| Formula | Symmetry | Functional | Voigt–Reuss–Hill shear modulus [GPa] | E_VRH [GPa] | Poisson's ratio (Hill) | Speed of sound (longitudinal, polycrystalline) [km s⁻¹] | Shear sound speed (polycrystalline) [km s⁻¹] | Debye temperature Θ_D from the average sound velocity [K] |
|---|---|---|---|---|---|---|---|---|
| CdMg2S2Se | No. 8 | PET-OMAD-S (machine-learned potential) | 15.95 | 43.50 | 0.364 | 4.644 | 2.150 | 248.6 |